Simulation summary

Compound & Space group & System & Method & Remark & Result \\
\hline
InGa2AlSb4 & C2, No. 5 & - & PBEsol+D3 & - & calculated band-gap energy 0.21 eV \\
HfSn4Se10 & P-3m1, No. 164 & +0.75% biaxial strain in the (0001) plane & SevenNet-l3i5+D3(BJ) (machine-learned potential) & - & cell volume per atom 26.1 Å3/atom \\
titanium orthosilicate (TiSiO4) & Pmmm, No. 47 & -2% biaxial strain in the (001) plane & PBEsol & - & longest Ti–X distance (X = first-shell neighbor) 1.950 Å; out-of-plane strain ε_⊥ for the (001) orientation 0.741 % \\
Cs6O2ClBr & Cmmm, No. 65 & on the lattice of Rb6O2ClBr & MACE-MPA-0 (machine-learned potential) & - & bulk modulus B_0 32 GPa \\
HfMo2S8 & P-3m1 & - & rev-vdW-DF2 & doubtful: it relaxed to a cell whose proportions differ from the given one's by over 8% & cell volume per atom 24.8 Å3/atom \\
Y2S2Se & R-3m, No. 166 & on the lattice of Bi2S2Se & r2SCAN+D3(BJ) & - & elastic stiffness constant C33 20.75 GPa; elastic stiffness constant C44 3.91 GPa; Poisson's ratio (Hill) 0.266 \\
SrCuSe2 & Cmcm, No. 63 & - & PBEsol & - & formation enthalpy -1.02 eV per atom \\
carbon diselenide (CSe2) & P42/mnm, No. 136 & at 3 GPa & r2SCAN+rVV10 & - & lowest q = 0 optical phonon frequency ν_opt (minus sign if imaginary) 56.65 cm⁻¹ \\
Ti2Fe3Al & P4/mmm, No. 123 & +3% uniaxial strain along [001] & r2SCAN & - & a 2.896 Å; lattice parameter c 8.933 Å; calculated density 6.434 g/cc; mean nearest-neighbour (NN) spacing 2.518 Å; minimum first-shell distance around Al 2.533 Å; longest Al–X distance (X = first-shell neighbor) 2.932 Å \\
Pb2H3I & P-3m1, No. 164 & - & v2-sregTM & - & reflectance (589 nm) 38.45 %; refractive index at 589 nm 4.079; k at 589 nm 0.844; refractive index at 193 nm 1.068; k at 193 nm 1.813 \\
CsKBi3 & Fmmm, No. 69 & - & LDA & - & average DOS within approximately ±0.2 eV of the Fermi level 0.306 states/eV per atom \\
V7Cr6 & R-3m, No. 166 & - & OFR2 & - & calculated band-gap energy 0.00 eV \\
TiZnAl & P63/mmc, No. 194 & - & PET-OMat-S (machine-learned potential) & - & elastic stiffness constant C44 88.27 GPa; Poisson's ratio (Hill) 0.199; speed of sound (longitudinal, polycrystalline) 6.500 km/s; transverse elastic wave velocity in the polycrystal 3.986 km/s; Debye temperature from elastic constants 523.8 K \\
SrCu3 & R-3m, No. 166 & - & PET-OMat-S (machine-learned potential) & - & bulk modulus B_0 53 GPa \\
BaCdPF & P4/nmm, No. 129 & - & PBEsol & - & formation enthalpy -1.86 eV per atom \\
C4H5N3O5 & P-1, No. 2 & - & HSE06+D3 & - & calculated E_g^dir 3.800 eV \\